Calculated properties

When CuGePSe (space group R3m) (on the lattice of CuGePS) is calculated with PBEsol, the lowest Γ-point phonon frequency excluding acoustic modes (imaginary reported as negative) is 44.84 cm^-1. We ran r2SCAN on C1 Ge5 Si1 Sn1 (space group Pm) and found that its mean nearest-neighbour distance of Si is 2.365 angstrom and its mean nearest-neighbour distance of Ge is 2.205 angstrom. We ran r2SCAN on Pb5Se4Te (space group R-3m) (+2% biaxial strain in the (0001) plane, other dimensions held) and found that its calculated band gap Eg is 0.74 eV. When Al3 Co1 Pt2 (space group P4/mmm) (uniaxial ε_[110] = +1.5%, ε⊥ = 0) is calculated with HSE06, the calculated band gap Eg is 0.00 eV.